| Compound | Symmetry | Theory | Heyd–Scuseria–Ernzerhof (HSE06) bulk modulus B [GPa] | HSE06 shear modulus G [GPa] | Young's modulus calculated with HSE06 [GPa] |
|---|---|---|---|---|---|
| monoclinic AgHg<sub>2</sub>InS<sub>4</sub> | Cm | HSE06 | 55 | 17 | 47 |